DFT results

Crystal & Space group & Method & First-neighbor distance r(P–O) [angstrom] & First-neighbor distance r(Nb–O) [angstrom] & First-neighbor distance r(Mo–O) [angstrom] \\
\hline
Nb3Mo(PO4)6 & R3 & r²SCAN+U & 1.49 & 1.94 & 2.09 \\